Computed values

crystal  system  functional  remark  ground-state intrinsic atomic orbital (IAO) charge on the oxygen atom [e]
bilayer of a-ZrO2 on top of a-Al2O3  O atom (bonded to 4 Al at 1.82 to 2.12 Å; 3.9 Å into the amorphous Al2O3 from the interface) in a stack  hybrid DFT (HSE06)  one small model of the interface  -0.86
SiO2 on Si(001) (model 2)  O atom (bonded to 2 Si at 1.60 to 1.74 Å with an angle of 120°; 2.3 Å from the defect's centre; 0.6 Å into the amorphous SiO2 from the interface) at interstitial H (charge -1; at the interface) in a stack  hybrid DFT (HSE06)  one small model of the interface  -0.94
monoclinic HfO2(001)/amorphous SiO2 stack  O atom (bonded to 2 Hf at 2.03 to 2.07 Å and 1 La at 2.27 Å; bonded to the added La; 2.0 Å into the monoclinic HfO2 from the interface) at an O vacancy with 2 La in place of 2 Hf beside it (charge -2; 1.0 Å into the monoclinic HfO2 from the interface) in a stack  hybrid DFT (HSE06)  one small model of the interface; includes a wider rearrangement of the stack  -0.72
HfO2/SiO2 on Si(001) (model 2)  O atom (bonded to 2 Si at 1.64 to 1.65 Å with an angle of 152°; 1.6 Å from the defect's centre; 0.1 Å into the Si from the Si/SiO2 interface at the channel's lower face) at a Si dangling bond (backed by two Si and one O) (charge 0; spin moment 1 μB; 0.6 Å into the Si from the Si/SiO2 interface at the channel's lower face) in a stack  hybrid DFT (HSE06)  one small model of the interface  -0.89
bilayer of a-Al2O3 on top of a-SiO2  O atom (bonded to 3 Al at 1.73 to 1.88 Å; 3.7 Å from the defect's centre; 5.4 Å into the amorphous Al2O3 from the interface) at an O vacancy (charge 0; 4.4 Å into the amorphous Al2O3 from the interface) in a stack  hybrid DFT (HSE06)  one small model of the interface; includes a wider rearrangement of the stack; atoms move off their sites  -0.90
bilayer of a-Al2O3 on top of a-InGaZn4O7  O atom (bonded to 1 H at 0.97 Å, 1 Al at 1.80 Å and 1 Zn at 2.01 Å; bonded to the added H; 0.1 Å into the amorphous InGaZn4O7 from the interface) at C on O's site with added H (charge 0; spin moment 1 μB; 1.4 Å into the amorphous InGaZn4O7 from the interface) in a stack  hybrid DFT (HSE06)  one small model of the interface; includes a wider rearrangement of the stack; a lower structure may be missing  -0.87
bilayer of a-Al2O3 on top of a-InGaZnO4  O atom (bonded to 3 Al at 1.81 to 1.98 Å; 4.8 Å from the defect's centre; 1.0 Å into the amorphous Al2O3 from the interface) at an O vacancy (charge 0; 2.0 Å into the amorphous Al2O3 from the interface) in a stack  hybrid DFT (HSE06)  one small model of the interface; includes a wider rearrangement of the stack  -0.88
amorphous HfO2 on amorphous InGaZn4O7  O atom (bonded to 3 Zn at 1.90 to 2.03 Å and 1 Hf at 2.42 Å; 2.6 Å from the defect's centre; 1.2 Å into the amorphous InGaZn4O7 from the interface) at an O vacancy with added NH (charge 0; 1.2 Å into the amorphous InGaZn4O7 from the interface) in a stack  hybrid DFT (HSE06)  one small model of the interface  -1.29